First-principles data

| Compound | Space group | Case | Functional | Remark | Result |
|---|---|---|---|---|---|
| glassy Ga2O3 | - | Ga atom (neighbours O at 1.82, 1.85, 1.85 and 1.91 Å; nearest metal Ga at 2.87 Å; 2.93 Å from the defect) at an O vacancy (charge +2; the missing O was bonded to 2 Ga; nearest metals Ga at 2.5 Å, Ga at 2.9 Å, Ga at 3.2 Å, Ga at 3.4 Å and Ga at 3.6 Å) | r2SCAN ΔSCF | not checked against measurements; a learned potential made the glass; includes a lasting rearrangement of the glass; without the cell's charged background, about 0.2 eV higher per unit of positive charge | core-level Ga 2p binding-energy shift (relative to its element's mean in the defect-free film) 0.72 eV |
| Ta2O5 (amorphous, 4.7 surface OH per nm²) | - | surface O atom (bonded to H and Ta, and to Hf of the adsorbate; level with the adsorbate-free surface's top heavy atom) beside reacted Hf(NMe2)4 (turned into C8H26HfN4 (with H2 from the slab, on O)), coverage 0.79 per nm² | PBEsol ΔSCF on r2SCAN+rVV10 geometries | its lab check passed, but had no case like this; one small patch, and a learned potential made the glass; the surface is metastable, as it has a lower form; other products may be lower | core-level O 1s binding energy (from the vacuum level of the adsorbate-free surface, calibrated to one measured line) 536.91 eV; core-level O 1s binding-energy shift (relative to the substrate's own line) 1.57 eV |
| bare Al(111) slab | - | C atom (bonded to 2 F, and to 2 Al of the surface) of intact adsorbed CF2, coverage 0.91 per nm² | PBEsol ΔSCF on r2SCAN+rVV10 geometries | its lab check passed, but had no case like this; at best metastable, as a reacted form is lower | core-level C 1s binding energy (from the Fermi level, calibrated to one measured line) 286.27 eV |
| otherwise clean (10-10)-oriented InN surface | - | reaction H* + H* → H2(g) (recombinative desorption) at two bonded surface atoms (In-H and N-H), 1.61 nm² cell | r2SCAN+rVV10 | - | zero-point correction to the activation barrier -0.14 eV; zero-point correction to the reaction energy (to the separated products) -0.20 eV |
| unfunctionalized RuAl(110) | - | ordered monolayer of the carboxylic acid C12H24O3 (R-COOH → RCOO* + ½ H2, R = 11-hydroxyundecyl), 3.19 molecules per nm², 2 per cell | rev-vdW-DF2 | not checked against measurements; r2SCAN+rVV10's magnetism here may be an artefact | reaction energy per molecule (from the uncoated surface and the gas, negative if favourable) -2.17 eV; reaction energy per area (from the uncoated surface and the gas, negative if favourable) -6.9 eV/nm²; work function of the uncoated surface 4.95 eV |
| gaseous MoHF4 | - | name: tetrafluorohydridomolybdenum | binary-encounter-Bethe (BEB) theory on G0W0 levels//ωB97X-D3(BJ) | not checked against measurements | total electron-impact ionization cross section at 12 eV 0.0543 Å²; total electron-impact ionization cross section at 15 eV 0.224 Å²; total electron-impact ionization cross section at 20 eV 1.66 Å²; total electron-impact ionization cross section at 30 eV 4.53 Å²; total electron-impact ionization cross section at 50 eV 7.48 Å²; total electron-impact ionization cross section at 70 eV 8.77 Å² |
| rhombohedral perovskite LaAlO3 | - | boron-for-lanthanum substitution (B(La)), in the growth that favours it most, with chemical potentials relative to the elements of -5.25 eV for B and -8.14 eV for La | r2SCAN with HSE06 band edges + a polaron self-interaction correction | a lower state may be missing; not checked against measurements | formation energy with Fermi level at valence band top (charge +1) 2.61 eV |
| gas-phase reaction WF6 + Si(OH)(OSiH3)3 → W(OH)F5 + SiF(OSiH3)3 | - | second reactant: a molecular model of a lone silanol; surface modeled: silica | CCSD(T)//ωB97X-D3(BJ) | not checked against measurements | reaction enthalpy at 298 K -25.9 kJ/mol |
| a 4-atom Bi cluster on bare InP(110) | - | lowest form found, unreacted with the surface | rev-vdW-DF2 | the same calculation in r2SCAN+rVV10 missed its lab check | binding energy per atom against isolated adatoms (positive if bound) 0.72 eV; energy to detach one atom as an isolated adatom 1.58 eV; binding energy per atom against free atoms (positive if bound) 2.83 eV; energy to split into adsorbed clusters of 2 and 2 atoms 1.89 eV |
| alpha-Al2O3 | - | carbon-for-oxygen substitution paired with a zinc-for-aluminum substitution (C(O)–Zn(Al)), charge +2, C1 symmetry, local vibrational mode: the 2nd highest of 2, an asymmetric O-C-O stretch | DFT (r2SCAN) | its lab check passed, but had no case like this | isotope shift of the harmonic wavenumber (¹³C in place of ¹²C at the defect's C) -17.6 cm-1 |
| H interstitial near the interface of SiO2 and Si0.75Ge0.25(110) strained to Si | - | 1.3 Å into the amorphous SiO2 from interface 1, bonded to 1 O at charge +1, bonded to 1 Si at charge -1 | hybrid DFT (HSE06) | one site in one model; shallow levels aren't counted; its rebonding leaves an atom further out short of a bond | stable charge with the Fermi level at the VBM of Si0.75Ge0.25 1 e; stable charge with the Fermi level at the CBM of Si0.75Ge0.25 -1 e |
| Σ51 (551)[1-10] symmetric tilt grain boundary in CsCl-type IrAl | - | - | PBEsol + Landauer transport | the same calculation in r2SCAN missed its lab check on pure metals' clean boundaries; may not be converged | specific resistance 6.56 fΩ m²; mean electron reflection probability 68.1 %; Landauer conductance per area 0.1037 ×10¹⁵ S/m² |
| zinc-blende GaP | F-43m | Cu on Ga's site, net spin 1 μB at charge -1 and 0 μB at charge -2 | HISS | - | mass-weighted displacement ΔQ between the charge states (-1/-2) 1.68 amu^½ Å; largest displacement of an atom between the charge states (-1/-2) 0.07 Å |
| a-InGaZnO (In:Ga:Zn = 5:1:3) | - | O atom (bonded to 2 In and 2 Zn; 3.74 Å from the defect) at an O vacancy with one H 3.8 Å away (charge -1; as H on metal; the missing O was bonded to 1 Ga and 2 Zn; the metals nearest to the vacant site are In at 1.6 Å, In at 1.8 Å, Zn at 1.9 Å, Zn at 3.5 Å and In at 3.6 Å) | DFT (r2SCAN) | such values missed their lab check; a learned potential made the glass; it may ionize in a larger cell; metals trap two of the electrons, and in HSE06 such forms are almost never as stable as charge +1 | quadrupole coupling C_Q of ¹⁷O -1.63 MHz; field-gradient asymmetry η 0.41 |
| a-InGaZnO (In:Ga:Zn = 1:3:2) | - | 14 O atoms (those within 4 Å of the defect) at an O vacancy holding one H (charge -1; as H on metal; the missing O was bonded to 2 Ga and 2 Zn; nearest metals Ga at 1.8 Å, Zn at 2.2 Å, Ga at 2.4 Å, Zn at 3.3 Å and Ga at 3.6 Å) | DFT (r2SCAN) | not checked against measurements; a learned potential made the glass; metals trap two of the electrons, and in HSE06 such forms are almost never as stable as charge +1; without the cell's charged background, about 0.2 eV higher per unit of positive charge | mean initial-state O 1s binding-energy shift (relative to the same atoms without the defect) -0.03 eV |
| Si-N bond breaking by H3PO4(aq) plus H3O⁺(aq) in SiCN modeled as a Si(CH2SiH3)(OH)2-NHSiH3 cluster | - | 3 further explicit waters, etchant at 1 mol/L, its parts already together, associative path | ωB97M-V/C-PCM//B3LYP-D4 | this method missed its lab check; the change with temperature is unreliable; ωB97M-V's Si-N barriers are far below those from measured etch rates | log10 of the Eyring rate per bond in s⁻¹ (80 °C, 1 mol/L of preassociated etchant) 3.4; log10 of the Eyring rate per bond in s⁻¹ (160 °C, 1 mol/L of preassociated etchant) 2.9 |
| Ta | Im-3m, cubic | Pd solute | optB86b-vdW on r2SCAN geometries | the same calculation in r2SCAN missed its lab check | equilibrium activation energy of diffusion as an interstitial, from its most stable site 4.40 eV |
| Si0.5Ge0.5(100)-(2×1), with one Cl on each dimer atom | - | etch step (*Si)SiCl3 + Cl(g) → *Si• + SiCl4(g) (Cl• breaking the last Si-Si back bond; once the site has reacted with 2 Cl2), at a site where one Si atom starts bonded to Cl at 2.05, Cl at 2.06, Cl at 2.06, Si at 2.46 Å, 1.22 nm² cell | r2SCAN+rVV10 | includes the strain of a crowded layer; one random arrangement of the alloy | Si-Cl distance at the transition state (a bond that the reaction forms) 2.87 Å; Si-Si distance at the transition state (a bond that the reaction breaks) 2.54 Å; lower bound on the transition state's imaginary frequency 233 cm-1 |
| the aqueous cleavage of the Si-O bond of Si(OH)2F-OSiH3 (a cluster model of SiO2) by H3PO4 | - | no further explicit waters, etchant at 1 mol/L, associative path | DLPNO-CCSD(T)/CBS//B3LYP-D4 plus ωB97M-V/SMD solvation | this method missed its lab check | Gibbs energy of the product complex relative to the separated reactants (25 °C) 33.8 kJ/mol |
| post-reaction complex of the ligand exchange TaH3I2 + SiH4 → TaH4I + SiH3I in the gas phase | - | singlet | PBE0-D3(BJ)//ωB97X-D3(BJ) | not checked against measurements | enthalpy at 298 K relative to the separated reactants 23.2 kJ/mol |
| H-terminated Si(100)-(2×1) (one H per dimer atom) | - | band of the bend of SiH bonded to three Si (10 modes per cell) at the reacting site before the step Si-H* + Hf(MeCp)2Me(OMe) → Si-Hf(MeCp)2(OMe)* + CH4, 1.2 nm² cell | rev-vdW-DF2 | not checked against measurements | infrared intensity (per cell, field normal to the surface) 1.0 km/mol |
| amorphous HfO2/monolayer WSe2 stack | - | Hf atom (bonded to 1 H at 1.89 Å and 5 O at 2.04 to 2.12 Å; bonded to the added H; 5.4 Å into the amorphous HfO2 from the interface) at interstitial H (charge -1; 6.6 Å into the amorphous HfO2 from the interface) in a stack | HSE06 on HSE06+D3(BJ) geometries | one small model of the interface; includes a wider rearrangement of the stack | intrinsic-atomic-orbital (IAO) charge of Hf (ground state) 1.48 e |
| Cu(110) with one top-layer Cu atom replaced by Nb | - | - | rev-vdW-DF2 | this method missed its lab check on pure metals | substitution energy (Nb taken from solid Nb, Cu returned to solid Cu) 1.94 eV; segregation energy (from the like site 3.7 Å deep, negative if this site is favored) 0.76 eV |
| interstitial H near the interface of Si3N4 on Si(111) | - | 3.1 Å into the amorphous Si3N4 from interface 2, bonded to 2 Si at charge +1, bonded to 1 Si at charge -1 | hybrid DFT (HSE06) | one site in one model; one charge is only metastable; includes a wider rearrangement of the stack; not converged with the cell's size; its depth differs with its charge; this method missed its lab check | transition level above valence band of Si (+1/-1) 1.35 eV; transition level below conduction band of Si (+1/-1) -0.22 eV; transition level above valence band of amorphous Si3N4 (+1/-1) 2.68 eV; transition level below conduction band of amorphous Si3N4 (+1/-1) 1.77 eV |
| bare TiSi2 (001) substrate (C54 phase) | - | Cl atom (bonded to Mo) of intact adsorbed MoOCl4, coverage 0.64 per nm² | r2SCAN ΔSCF on r2SCAN+rVV10 geometries | not checked against measurements; the thin slab distorts; the surface is metastable, as it has a lower form; partly dissociated, with a bond stretched by over 18%; at best metastable, as a reacted form is lower | initial-state part of the Cl 2p3/2 shift (relative to Cl bonded to Mo in gaseous MoOCl4, after adding the adsorbate-free surface's work function) -3.28 eV |
| near-interface Zn_Hf in an a-HfO2/a-InGa3Zn2O8 stack | - | 5.6 Å into the amorphous HfO2 from interface 2, at a site bonded to 7 O | DFT (r2SCAN) | one site in one model; one charge is only metastable; the glass itself may hold the carrier; includes a wider rearrangement of the stack; involves a charge at which the stack's own anions bond to each other; not converged with the cell's size; the same calculation in HSE06 missed its lab check | transition level above valence band of amorphous InGa3Zn2O8 (+2/0) -0.01 eV; transition level above valence band of amorphous InGa3Zn2O8 (+1/0) -0.16 eV |
| SiO2/Si(110) interface | - | Si atom (bonded to 3 O at 1.62 to 1.64 Å and 1 Si at 2.54 Å; 1.4 Å from the defect's centre; 2.2 Å into the amorphous SiO2 from the interface) at an O vacancy (charge 0; 0.9 Å into the amorphous SiO2 from the interface) in a stack | hybrid DFT (HSE06) | one small model of the interface | intrinsic-atomic-orbital (IAO) charge of Si (ground state) 1.48 e |
| gas-phase silylation MoO2(acac)2 + SiH2Cl2 → MoO2(SiHCl2)(acac) + Hacac | - | Hacac: acetylacetone (enol), acac: acetylacetonate | r2SCAN-D4//ωB97X-D3(BJ) | not checked against measurements; a species has a lower, rearranged form | reaction enthalpy at 298 K 97.4 kJ/mol |
| elementary step Si3H8* → SiH3SiHSiH3* + H* on the Si termination of NiSi2(111) at 8.7 nm⁻² Cl precoverage | - | 1.15 nm² cell | rev-vdW-DF2 | the surface itself rearranges | Si-H distance in the transition state (breaking bond) 2.08 Å; magnitude of the transition state's imaginary frequency (rigid slab) 815 cm-1; net Bader charge on the adsorbate in the transition state -0.23 e; zero-point correction to the forward barrier -0.03 eV |
| SiC | F-43m, cubic | Si-site Ta at the 30° C-core Shockley partial, Burgers vector 1/6⟨112⟩, line along ⟨110⟩, glide plane (111), core structure: glide set, with its core atoms paired along the line, one defect per 12.3 Å of line | DFT (r2SCAN) | - | distance from Ta to its nearest atom (at the core, charge +1) 1.98 Å; Löwdin charge of Ta (at the core, charge +1) 1.27 e; distance of its best site from the core's centre (charge +1) 2.7 Å; excess Voronoi volume of its best site in the clean core (charge +1) 4.5 % |
| HfZrO4 (hafnium zirconium oxide) | Pc, monoclinic | rhodium-for-hafnium substitution (Rh(Hf)), net spin 1 μB at charge 0 and 0 μB at charge -1 | DD-r2SCAN | - | transition level above valence band (0/-1) 2.25 eV; transition level below conduction band (0/-1) 4.08 eV |
| single Rh adatom supported on a MoTe2 monolayer sheet | - | - | r2SCAN+rVV10 | - | distance to the nearest Te atom (at the easiest hop's saddle) 2.52 Å; height above the clean surface's outermost atom (at the easiest hop's saddle) 1.81 Å; Bader charge (at the easiest hop's saddle) -0.11 e; magnitude of its Hirshfeld spin moment (at the easiest hop's saddle) 0.74 μB |